DFT results

Formula, Space group, Case, Method, Remark, Result, experiment
lutetium niobate (LuNbO4), P2/c, -, PET-OMAD-S (machine-learned potential), -, average volume per atom 12.1 Å³ per atom, -
yttrium orthoaluminate (YAlO3), R-3c, +1.5% biaxial strain in the (0001) plane, DFT (PBE), -, cell length a 5.385 Å; length of lattice vector c 12.66 Å; ρ_calc 5.135 g/cm^3; average distance from each atom to its closest neighbor 1.994 Å; minimum first-shell coordination distance d_min of Y 2.264 Å; maximum distance from Y to its first-shell neighbors 2.264 Å, "unstrained YAlO3 (perovskite, Pnma): density = 5.37 g/cm³ (single crystal)"
Pb2FeTaO6, Fm-3m, -, DFT (PBEsol), "doubtful: the run may have ended in a false, metastable or unconverged electronic or spin state", average volume per atom 11.9 Å³ per atom, -
L1₁-ordered PtCu, -, -, DFT (PBEsol), -, electronic DOS in a window of about ±0.2 eV centered on the Fermi energy 0.443 states/eV per atom; Fermi velocity averaged over the Fermi surface 7.156 10⁵ m/s, -
indium monotelluride (InTe), -, ultrathin sheet, AM05, -, ionization potential 5.30 eV, -
PtNbSe4, P2/m, -, GFN1-xTB (tight binding), -, electronic DOS in a window of about ±0.2 eV centered on the Fermi energy 1.084 states/eV per atom, -
AlGaAs2, P-4m2, -1.5% biaxial strain in the (001) plane, DFT (PBEsol), -, lowest q = 0 optical phonon frequency ν_opt (minus sign if imaginary) 68.04 cm-1, -
PbSe, -, "sheet, +2% biaxial strain in its plane", PW91, -, CBM effective mass 0.13 mₑ, -
CdMgS2, P3m1, -, DFT-LDA, without LO-TO splitting, ω_max(Γ) 342 cm-1, -
Sc3SiVO9, P63, -, PBE+U, -, cell length a 8.738 Å; length of lattice vector c 4.739 Å, -
GeSi2O6, C2, -1.2% uniaxial strain along [001], PET-OMAD-S (machine-learned potential), -, E_strain 0.491 meV/atom; stress along the uniaxial loading direction (positive for tension) -1.033 GPa, -
Al3Ga2YN6, Cm, -, DFT (PBE), -, Y-site bond length averaged over the 4 nearest neighbours 2.187 Å, -